hexagonal ScMnC2 (P6_3/mmc, no. 194), spin polarisation off by r²SCAN => shear modulus 136 GPa, Young's modulus 339 GPa
cubic VRe (Pm-3m, no. 221) by PBE => shear modulus 141 GPa, Young's modulus 363 GPa
tetragonal EuPb (P4/mmm, no. 123) by r²SCAN => shear modulus 24.1 GPa, Young's modulus 60 GPa
rhombohedral BaSrTi2O6 (R3m, no. 160) by r²SCAN => shear modulus 62 GPa, Young's modulus 161 GPa